Simulation summary

Task: estimate the PBEsol result for ordered In0.5Ga0.25Al0.25Sb [R3m].
Answer: mean atomic volume 31.7 A^3/atom

Q: What does PBEsol give for AuBi3In2 [Cm]?
A: The mean atomic volume is 27.6 A^3/atom.

Q: What does PET-MAD-S 1.6 (machine-learned potential) give for CTi2 [P-3m1]?
A: The mean atomic volume is 13.2 A^3/atom.

Task: estimate the r2SCAN+D3(BJ)-ATM result for AsF6NaRb2 [Fm-3m].
Answer: mean atomic volume 15.9 A^3/atom

Task: estimate the LAK result for ordered Mg0.25Cd0.75Se0.25Te0.75 [P3m1].
Answer: mean atomic volume 35.0 A^3/atom

Q: What does LDA give for CuNiV6 [Pm-3]?
A: The mean atomic volume is 12.0 A^3/atom.

Task: estimate the vdW-DF2 result for AsHgP [P3m1].
Answer: mean atomic volume 30.5 A^3/atom

Task: estimate the r2SCAN result for ordered InAs0.6Sb0.4 [R3m].
Answer: mean atomic volume 31.2 A^3/atom

Task: estimate the PET-OMat-S (machine-learned potential) result for NbO6Pb2Ti [P4/mmm].
Answer: mean atomic volume 13.3 A^3/atom

Q: What does PBEsol give for ordered MgSi0.5Ge0.5P2 [I-4]?
A: The mean atomic volume is 21.3 A^3/atom.

Task: estimate the PBEsol result for As2Ga3In3Sb4 [P3m1].
Answer: mean atomic volume 29.5 A^3/atom

Q: What does PBEsol give for ordered In0.25Ga0.75N [R3m]?
A: The mean atomic volume is 12.4 A^3/atom.